TaN (P-62m), H migration by the interstitial mechanism, no tunneling, in the slowest direction, within the (001) plane | PBEsol + harmonic transition-state theory on rescaled r²SCAN geometries and vibrations (remark: not checked against measurements) | log10 of the diffusion coefficient in m²/s at 100 °C: -46.5 | log10 of the diffusion coefficient in m²/s at 400 °C: -28.2 | log10 of the diffusion coefficient in m²/s at 800 °C: -19.6 | log10 of the diffusion pre-exponential factor D0 (m²/s) at 400 °C: -5.3